HfZr6Ti5Fe2Se4 in No. 8; AM05 (remark: doubtful: it includes the strain energy of another functional's geometry); mixing energy relative to Hf3Zr3FeSe2 and Zr3Ti3FeSe2 in the P31m structure 12.78 meV/atom